DFT results

compound & space group & expt. & functional & ΔE$_f$ [eV per atom] \\
\hline
C$_{30}$H$_{26}$Co$_3$O$_{16}$ & P$\bar{1}$, triclinic & - & r²SCAN+rVV10 & -0.49 \\
Sr3NiGe2O8 & P-3m1 & - & r²SCAN+U & -2.48 \\
La3Cu2Ge4 & C2/m & - & DFT (r2SCAN) & -0.82 \\
Cr2 O8 Sr1 Zn1 & R$\bar{3}$, rhombohedral & - & DFT (r2SCAN) & -2.11 \\
La4 P5 Sr1 & Immm, orthorhombic & - & r²SCAN+rVV10 & -1.63 \\
Cl1 I1 & P2$_1$/c, monoclinic & formation enthalpy -8.44 kcal/mol (α, 298 K) & r²SCAN+rVV10 & -0.25 \\
Ba3 In3 Zn2 & C2/m, monoclinic & - & DFT (r2SCAN) & -0.43 \\
Cu2 Se2 Sr1 & Pnma, orthorhombic & - & DFT (r2SCAN) & -1.01 \\
Cu1 Ir1 La2 O6 & P2$_1$/m, monoclinic & - & r²SCAN+U & -2.38 \\
Cl1 H1 I1 Pu1 & R3m, rhombohedral & - & r²SCAN+rVV10 & -1.55 \\
Bi1 La6 Se4 & Cmcm, orthorhombic & - & r²SCAN+rVV10 & -1.86 \\
Al12 Pd7 Sr2 & P$\bar{6}$, hexagonal & - & DFT (r2SCAN) & -0.73 \\